Calculated properties

| crystal | space group | method | result |
|---|---|---|---|
| monoclinic Hg5 S3 Se2 Sn1 Te1 | Cm | HLE17 | density of states within about 0.4 eV of the Fermi level 0.194 states/eV per atom |
| CaRhO6Br | P312 | DFT-PBEsol | volume 12 Å³ per atom |